Simulation summary

[PET-OMAD-S (machine-learned potential)] Na2InAlSe3S (P1): energy of formation = -0.92 eV per atom
[SG4] PtAg3 (Pm-3m): density of states within about 0.4 eV of the Fermi level = 0.329 states/eV per atom
[LDA] tetragonal Rb2KTeH (No. 123): mean electron mass = 0.42 electron masses
[HISS] monoclinic Cd4TaNbN6 (cadmium tantalum niobium nitride) (No. 5): bulk modulus = 130 GPa
[PBEsol] monoclinic Zr6In3CAs2 (No. 8): volume = 20.7 Å³ per atom
[PBEsol] tetragonal Zn2GeSiP4 (No. 82): elastic constant C33 = 135.4 GPa, elastic constant C44 = 68.62 GPa, Poisson's ratio (Hill average) = 0.248, longitudinal speed of sound in a polycrystal = 6.425 km/s, transverse speed of sound in a polycrystal = 3.718 km/s, elastic Debye temperature = 458.9 K
[PBEsol] hexagonal Mg2PtSi (magnesium platinum silicide) (No. 194): resistivity from phonons at 300 K (in the basal plane) = 9.569 μΩ cm, resistivity from phonons at 300 K (along c) = 65.53 μΩ cm, electron-phonon coupling constant λ = 0.283, electrons' mean free path at 300 K = 15.28 nm
[LDA] orthorhombic La2NiPdMn2Ge4 (No. 21): net moment = 0.64 μB per atom
[PBEsol] tetragonal Ba-La-Eu compound Ba10LaEu (No. 139): density of states within about 0.4 eV of the Fermi level = 1.826 states/eV per atom, spin polarisation near the Fermi level = 19.53 %, largest spin moment on one atom = 7.094 μB
[PET-OMAD-S (machine-learned potential)] ferroelectric LiTaO3 (No. 161): shear modulus (Hill average) = 89.33 GPa, Young's modulus (Hill average) = 217.4 GPa, elastic constant C11 = 229.5 GPa, elastic constant C12 = 51.26 GPa, elastic constant C13 = 83.38 GPa, elastic constant C33 = 266.6 GPa [experimental value: shear modulus 92.02 GPa (trigonal, 298 K, Hill average of measured adiabatic single-crystal elastic constants), Young's modulus 200 GPa (approximate value), C11 233 GPa (single crystal, 298 K, constant field), C12 47 GPa (trigonal, single crystal, constant electric field), C13 80 GPa (trigonal, single crystal, constant electric field), C33 275 GPa (single crystal, 298 K)]
[optB88-vdW] CrB-type VB (Cmcm): density of states within about 0.2 eV of the Fermi level = 0.316 states/eV per atom, mean Fermi velocity = 3.888 10⁵ m/s
[PBEsol] trigonal HfZrC (hafnium zirconium carbide) (No. 156): resistivity times mean free path, ρλ (mean over directions) = 16.70 10⁻¹⁶ Ω m², resistivity times mean free path, ρλ (in the basal plane) = 13.43 10⁻¹⁶ Ω m², resistivity times mean free path, ρλ (along c) = 32.51 10⁻¹⁶ Ω m², Poisson's ratio (Hill average) = 0.298, longitudinal speed of sound in a polycrystal = 4.749 km/s, transverse speed of sound in a polycrystal = 2.546 km/s
[PBEsol] hexagonal TiCoSi (titanium cobalt silicide) (No. 189): resistivity from phonons at 300 K (in the basal plane) = 154.8 μΩ cm, resistivity from phonons at 300 K (along c) = 56.49 μΩ cm, electron-phonon coupling constant λ = 0.421, electrons' mean free path at 300 K = 2.033 nm
[HSE06] rhombohedral Y2CuTe (yttrium copper telluride) (No. 160), on the lattice of Y2PdTe: calculated band gap = 0.00 eV
[PBEsol] hexagonal Mn-Pt compound Mn3Pt (No. 194) (remark: without LO-TO splitting): top optical phonon = 318 cm⁻¹
[r2SCAN] orthorhombic Ca3ZnO4 (calcium zinc oxide) (No. 65), -2.4% uniaxial strain along [001] (remark: without LO-TO splitting): top optical phonon = 535 cm⁻¹
[RPA@r²SCAN] AlB2-type YB2: energy of formation = -0.65 eV per atom
[r2SCAN] rock-salt ZrC (No. 225), +2% uniaxial strain along [111]: density of states within about 0.2 eV of the Fermi level = 0.134 states/eV per atom, energy relative to the unstrained cell = 6.548 meV/atom, uniaxial stress, positive in tension = 8.057 GPa
[r2SCAN] BaCaSi4 (C2221): density of states within about 0.4 eV of the Fermi level = 0.170 states/eV per atom, highest zone-centre vibration of the computed cell = 424.9 cm⁻¹, energy of mixing from BaSi2 and CaSi2 in the P4332 structure = 11.47 meV/atom
[r2SCAN] monoclinic InGeGaTe3 (No. 5): volume = 27.4 Å³ per atom
[PBEsol] Sr2PdSe (R-3m): calculated smallest direct gap = 0.614 eV
[SevenNet-l3i5 (machine-learned potential)] rhombohedral Lu6TeO12 (No. 148), on the lattice of Y6TeO12: lowest optical phonon at the zone centre (negative if imaginary) = 73.30 cm⁻¹
[LDA] SrMg2PtGe (I4mm): volume = 21.5 Å³ per atom
[HSE06] orthorhombic TiMoSi2 (titanium molybdenum silicide) (No. 71): calculated band gap = 0.00 eV